DFT results

r2SCAN run on RuB (space group Immm) finished: density of states within about 0.2 eV of the Fermi energy = 0.293 states/eV per atom, Fermi velocity averaged over the Fermi surface = 6.523 10⁵ m/s, direction-averaged Drude plasma frequency = 5.894 eV, ρ × λ (directional average) = 9.920 10⁻¹⁶ Ω m², energy relative to the P-6m2 phase = 0.31 meV atom⁻¹
r2SCAN run on Nb3Fe3Ni3In2Ga (space group Imm2) finished: density of states within about 0.4 eV of the Fermi energy = 0.519 states/eV per atom, spin polarization near the Fermi level = -9.71 %, largest normal-mode wavenumber at the simulation cell's Brillouin-zone center = 241.3 1/cm, maximum atom-resolved spin moment = 1.804 Bohr magnetons, NbFeNiGa–NbFeNiIn mixing energy (F-43m endmembers as reference) = 6.899 meV atom⁻¹
HSE06 run on MgHg2ZnTe4 (space group Pmm2) finished: calculated VBM–CBM gap = 1.1 eV
r²SCAN+D3(BJ) run on VSnS3Se (space group Pm) finished: atomic volume = 21 Å^3/atom
LDA run on AgCd2GaTe4 (space group I-42m) finished: calculated VBM–CBM gap = 0.3 eV
r2SCAN run on Ga2AlBP4 (space group R3m), -1.5% biaxial strain in the (11-20) plane finished: a = 3.677 Å, unit-cell parameter c = 36.10 Å, theoretical density = 3.508 g/cm^3, mean nearest-neighbour (NN) spacing = 2.189 Å, shortest Ga–neighbor distance in the first coordination shell = 2.287 Å, distance from gallium to the furthest atom in its first coordination sphere = 2.323 Å
LDA run on ordered TiS1.25Te0.75 (space group P3m1) finished: atomic volume = 21 Å^3/atom
HSEsol+SOC run on Cs2ZnF4 (space group I4/mmm) (remark: without LO-TO splitting) finished: highest Γ-point phonon frequency = 388 1/cm
PBEsol run on LiScAuGa (space group F-43m) finished: atomic volume = 16 Å^3/atom
PBEsol run on ScTi5W2Zn4 (space group I4/mmm) (remark: without LO-TO splitting) finished: highest Γ-point phonon frequency = 277 1/cm
SCAN+rVV10 run on TiSnPtS6 (space group R3), under 6 GPa finished: atomic volume = 18 Å^3/atom
PBEsol run on LuSi2NbO8 (space group I-4m2) finished: directionally averaged hole effective mass (harmonic mean) = 6.018 m0, modulus of rigidity (Hill average) = 99.69 GPa, Young's modulus E in the Hill approximation = 258.9 GPa, elastic constant C11 = 400.4 GPa, elastic constant C12 = 63.42 GPa
r2SCAN run on TiSi3O8 (space group C2/m) finished: bulk modulus = 290 GPa
PET-OMAD-S (machine-learned potential) run on ordered Hg0.5Cd0.5S (space group P3m1) (remark: without LO-TO splitting) finished: highest Γ-point phonon frequency = 289 1/cm
r²SCAN+D3(BJ) run on ScSb3Se4Te2 (space group Pm) finished: E_form = -0.6 eV/atom
PBEsol run on Ta2Nb2AsN3 (space group Pmm2), +0.8% (001) biaxial strain finished: atomic volume = 12 Å^3/atom
r²SCAN+rVV10 run on PtNiCuAl3 (space group P3m1), +1.2% [1-100] uniaxial strain finished: atomic volume = 13 Å^3/atom
r2SCAN run on PdSe6Br2 (space group P-1) (remark: doubtful: it includes the strain energy of another functional's geometry) finished: E_form = -0.2 eV/atom
WC run on Mn6N (space group P-31m), -0.8% biaxial strain in the (0001) plane finished: density of states within about 0.2 eV of the Fermi energy = 1.063 states/eV per atom
PBEsol run on VAu4 (space group I4/m) (remark: not the ground state) finished: lowest ω_opt(Γ) (< 0 if imaginary) = 72.48 1/cm
GLLB-SC run on Sr2CAs2BrI (space group Cm) finished: directionally averaged hole effective mass (harmonic mean) = 0.600 m0
PBEsol run on RbBa2O6At (space group R-3) finished: bulk modulus = 50 GPa
PBEsol run on Al3Co4Si4 (space group I-43m) (remark: doubtful: the cell is unstable against strain in DFT) finished: elastic constant C11 = 97.78 GPa, elastic constant C12 = 168.9 GPa, elastic constant C44 = -60.06 GPa
v2-sregTM run on InSbO2 (space group P63/mmc) finished: density of states within about 0.2 eV of the Fermi energy = 0.153 states/eV per atom